Computed values

We ran HSEsol on a (100)-oriented slab of YNi2Sb2 (about 9 Å thick (on the ordered crystal's own axes), with Fe for the outermost Ni) and found that its density of states within about 0.2 eV of the Fermi level is 0.310 states/eV per atom, its spin polarisation near the Fermi level is 9.19 % and its largest spin moment on one atom is 2.961 μB.

We ran PBEsol on the (10-10) face of MgY3N [R-3c, No. 167] (3.9 Å film) and found that its density of states within about 0.2 eV of the Fermi level is 1.224 states/eV per atom.

We ran vdW-DF3-opt1 on the (101) face of Ta5W [P4/mmm, No. 123] (12.4 Å film) and found that its density of states within about 0.2 eV of the Fermi level is 1.128 states/eV per atom.

We ran r2SCAN+D3(BJ) on Ag4CuIn [P4/mmm, No. 123] and found that its density of states within about 0.2 eV of the Fermi level is 0.270 states/eV per atom.

We ran LDA on a 2D form of NbMn2S6 [C2/m, No. 12] (2 layers) and found that its density of states within about 0.2 eV of the Fermi level is 0.473 states/eV per atom, its spin polarisation near the Fermi level is -63.04 % and its largest spin moment on one atom is 2.445 μB.

When the (11-20) surface of HfV3C4 [R-3m] (7.5 Å film) is calculated with r2SCAN, the density of states within about 0.2 eV of the Fermi level is 0.442 states/eV per atom.

When the (100) face of Mg2PtPd3 [Cmmm, No. 65] (8.0 Å film) is calculated with r2SCAN, the density of states within about 0.2 eV of the Fermi level is 0.543 states/eV per atom.

We ran vdW-DF3-opt1 on the (100) face of La3Si2C2 [I4/mmm, No. 139] (7.6 Å film) and found that its density of states within about 0.2 eV of the Fermi level is 0.749 states/eV per atom.